First-principles data

The neutral $\mathrm{Te_{Se}}$ defect (site 1 of 2) in a sheet of Ga$_{6}$Se$_{3}$Te$_{2}$S (cell size N$_{atoms}$ = 36) was studied in PBE0@PBE, where its computed largest energy gap near the Fermi level equals 3.556 eV and its computed energy gap between occupied and unoccupied states equals 3.556 eV.